Computed values

Within r²SCAN, SnMn₂S₄ (#10) is found to have a states at the Fermi level per eV per atom of its element (Mn 3d) of 0.17, a states at the Fermi level per eV per atom of its element (Sn 5s) of 0.14, a states at the Fermi level per eV per atom of its element (Sn 5p) of 0.029 and a states at the Fermi level per eV per atom of its element (S 3p) of 0.21.